Simulation summary

## reaction of adsorbed AlH(CH3)2 with adsorbed TiCl4 to give adsorbed AlH(CH3)2Cl and adsorbed TiCl3 on Al-terminated γ-TiAl(110)
rev-vdW-DF2 results
Ti-Cl distance in the transition state (breaking bond): 3.26 Å
Al-Cl distance in the transition state (forming bond): 2.54 Å
magnitude of the transition state's imaginary frequency (rigid slab): 81 cm-1
net Bader charge on the adsorbate in the transition state: -2.01 e
zero-point correction to the forward barrier: 0.01 eV

## reaction TiCpCl2* → TiCpCl* + Cl* on N/Ti-terminated TiN(100)
rev-vdW-DF2 results
Ti-Cl distance in the transition state (breaking bond): 3.53 Å
magnitude of the transition state's imaginary frequency (rigid slab): 56 cm-1
net Bader charge on the adsorbate in the transition state: -0.51 e
zero-point correction to the forward barrier: -0.02 eV

## formation of Ti(N(CH3)2)2Cl* and AlH(CH3)2Cl* from Ti(N(CH3)2)2Cl2* and AlH(CH3)2* on the Al termination of Al3Ti(110)
rev-vdW-DF2 results
remark: the program warned about an electronic state
Ti-Cl distance in the transition state (breaking bond): 3.52 Å
Cl-Al distance in the transition state (forming bond): 3.13 Å
magnitude of the transition state's imaginary frequency (rigid slab): 73 cm-1
net Bader charge on the adsorbate in the transition state: -2.20 e
zero-point correction to the forward barrier: -0.03 eV

## formation of TiCl2* and an adsorbed chlorine atom from TiCl3* on silicon-terminated C49-type TiSi2(021) (Miller indices for a < c < b)
rev-vdW-DF2 results
remark: the surface itself rearranges
Ti-Cl distance in the transition state (breaking bond): 3.35 Å
magnitude of the transition state's imaginary frequency (rigid slab): 33 cm-1
net Bader charge on the adsorbate in the transition state: -0.21 e
zero-point correction to the forward barrier: -0.01 eV